Calculated properties

Within MACE-MPA-0 (machine-learned potential), Ta substituting for Zn in Cu2ZnGeTe4 (I-42m) (1 in 4) is found to have a substitution energy E_sub of 1.73 eV.
Within HSE, the (100) facet of Cs2PdHgCl6 (I4/mmm) (3.7 Å film) is found to have a theoretical band gap of 2.95 eV.
The (110) surface of ScHfZn2 (Fm-3m) (9.3 Å film) was studied in LDA (VWN), where its DOS near EF (about ±0.2 eV) equals 1.025 states/eV per atom.
As substituting for P in SrMgPd5P2 (P4/mmm) (1 in 8) was studied in GGA-PBEsol, where its substitution energy E_sub equals 0.52 eV.
Pb replacing Ag (14-fold site) in SrAg6Sn2 (P4/mmm) (1 in 24) was studied in r2SCAN+SOC, where its DOS near EF (about ±0.4 eV) equals 0.283 states/eV per atom.
The (001) surface of VIr2 (I41/amd) (17.3 Å film) was studied in DFT-LDA, where its magnetization M equals 0.00 μB/atom.
Within HSE, the (001) facet of GeSi2 (Pmna) (11.0 Å film, hydrogen-capped) is found to have a theoretical min. direct gap of 1.629 eV.
Within HSE12s+SOC, the (11-20) facet of HfTaB4 (P6/mmm) (6.2 Å film) is found to have a work function of 4.74 eV.
Mn replacing vanadium in VCr3 (P4/mmm) (1 in 8) was studied in GGA-PBEsol, where its DOS near EF (about ±0.4 eV) equals 0.635 states/eV per atom.
Within r²SCAN, Rh5Ni2 (I4/mmm) is found to have a DOS near EF (about ±0.4 eV) of 1.284 states/eV per atom, a spin polarization around the Fermi energy of -16.51 % and a maximum spin magnetic moment on a single atom of 0.919 Bohr magnetons.
The (11-20) facet of La2RuSi (R3m) (8.4 Å film) was studied in HSE (remark: doubtful: it includes the strain energy of another functional's geometry), where its surface energy equals 0.94 J m⁻².
Within DFT-LDA, the (100) facet of WFePt2 (I4/mmm) (7.5 Å film) is found to have a DOS near EF (about ±0.2 eV) of 0.896 states/eV per atom, a spin polarization around the Fermi energy of -24.00 % and a maximum spin magnetic moment on a single atom of 2.377 Bohr magnetons.
Within OFR2, VTeSe4 (P-1) (remark: doubtful: it includes the strain energy of another functional's geometry) is found to have a formation energy of -0.34 eV/atom.
A neutral Sn vacancy (site 1 of 4) in Sn4GeSi9 (Cm) (42-atom cell) was studied in DFT-LDA, where its DOS near EF (about ±0.4 eV) equals 0.170 states/eV per atom.
Within rMS-RPBEl, Ru replacing Zn (site 2 of 4) in 8H-ZnS (1 in 24) is found to have a net spin magnetisation per cell of 2 Bohr magnetons and a maximum spin magnetic moment on a single atom of 1.340 Bohr magnetons.
A neutral H interstitial defect in Sc2AgGa2 (P4/mbm) (30-atom cell) was studied in r²SCAN, where its max. displacement of host atoms equals 0.059 Å.